Simulation summary

Task: estimate the r²SCAN with HSE06 band edges result for an antimony substitutional on germanium in monoclinic CaGe2O5 (site 4a at 0 0 0, in the growth that favours it most).
Answer: defect formation energy at the valence band maximum (q = +1) -2.65 eV and defect formation energy at the valence band maximum (q = -1) 5.69 eV

Q: What does r2SCAN give for AuGa4Pt3Y2 (No. 115)?
A: The principal component of the electric field gradient at the gold site is 6.49 ×10²¹ V/m², the (Vxx − Vyy)/Vzz at the Au site is 0.00, the magnitude of CQ(Au) is 85.8 MHz and the Au NQR frequency ν_NQR (highest line) is 42.9 MHz.

Task: estimate the r²SCAN+rVV10 with HSE06 band edges result for a fluorine substitutional on oxygen in anti-K2NiF4-type Ca4OSb2 (in the growth that favours it most) (remark: further charges may be stable).
Answer: E_form (EF at midgap) -0.38 eV

Q: What does r²SCAN with HSE06 band edges give for interstitial Ag in AgCu3O2 (R-3m) (in the growth that favours it most)?
A: The defect formation energy at the valence band maximum (q = +1) is 0.12 eV.

Task: estimate the r2SCAN result for F9PdPt2 (No. 5).
Answer: spin splitting between the valence band edges 0.68 eV and opposite-spin conduction band edge above the CBM 0.14 eV

Q: What does r²SCAN+SOC give for MnInCrSe3 (Cmcm)?
A: The Mn orbital moment for magnetization along the a axis is 0.022 μB, the Cr orbital moment for magnetization along the a axis is -0.002 μB, the orbital moment μL of Mn for b-axis magnetisation is 0.020 μB and the orbital moment μL of Cr for b-axis magnetisation is 0.001 μB.

Task: estimate the r²SCAN with HSE06 band edges result for an oxygen interstitial in Ca2Hf7O16 (No. 148) (in the growth that favours it most).
Answer: defect formation energy at the valence band maximum (q = +2) 0.92 eV and defect formation energy at the valence band maximum (q = +1) 1.30 eV

Q: What does r2SCAN give for Mn5Si (No. 38)?
A: The ΘCW is -2250 K.